DFT results

tetragonal SrPdAgGa<sub>2</sub> intermetallic (P4/nmm) was studied in DFT (r2SCAN), where its real part of the dielectric function at 633 nm equals -15 and its imaginary permittivity ε″ at 633 nm equals 11.

Within DFT (r2SCAN), cubic CaV<sub>2</sub>Al<sub>20</sub> intermetallic (Fd-3m) is found to have a real part of the dielectric function at 633 nm of -9.5 and an imaginary permittivity ε″ at 633 nm of 32.

Within DFT (r2SCAN), SrAlGe (P-6m2) is found to have a real part of the dielectric function at 633 nm of 9.3 and an imaginary permittivity ε″ at 633 nm of 6.3.

monoclinic scandium rhodium silicide (Sc<sub>2</sub>RhSi<sub>2</sub>) (C2/m) was studied in DFT (r2SCAN), where its real part of the dielectric function at 633 nm equals 3.9 and its imaginary permittivity ε″ at 633 nm equals 17.

Within DFT (r2SCAN), tetragonal BaAuInAl<sub>2</sub> intermetallic (I4mm) is found to have a real part of the dielectric function at 633 nm of -5.3 and an imaginary permittivity ε″ at 633 nm of 22.

Within DFT (r2SCAN), trigonal barium gallium germanide (BaGa<sub>2</sub>Ge<sub>2</sub>) (P-3m1) is found to have a real part of the dielectric function at 633 nm of 11 and an imaginary permittivity ε″ at 633 nm of 13.

Within DFT (r2SCAN), anti-cotunnite magnesium stannide is found to have a real part of the dielectric function at 633 nm of 19 and an imaginary permittivity ε″ at 633 nm of 34.

Within DFT (r2SCAN), CaPd5In2 (I4/mmm) is found to have a real part of the dielectric function at 633 nm of -6.9 and an imaginary permittivity ε″ at 633 nm of 15.

Within DFT (r2SCAN), tetragonal calcium magnesium platinum phosphide (Ca<sub>2</sub>MgPt<sub>7</sub>P<sub>3</sub>) (I-4m2) is found to have a real part of the dielectric function at 633 nm of -5.3 and an imaginary permittivity ε″ at 633 nm of 20.

tetragonal La<sub>2</sub>Pt<sub>4</sub>Zn<sub>3</sub>Ga intermetallic (P-4m2) was studied in DFT (r2SCAN), where its real part of the dielectric function at 633 nm equals -6.6 and its imaginary permittivity ε″ at 633 nm equals 13.

Within DFT (r2SCAN), trigonal LaAg<sub>8</sub>Sn<sub>3</sub> intermetallic (P3m1) is found to have a real part of the dielectric function at 633 nm of -19 and an imaginary permittivity ε″ at 633 nm of 23.

orthorhombic barium lanthanum sulfide (Ba<sub>3</sub>LaS<sub>4</sub>) (Cmmm) was studied in r2SCAN+rVV10, where its real part of the dielectric function at 633 nm equals 2.3 and its imaginary permittivity ε″ at 633 nm equals 0.55.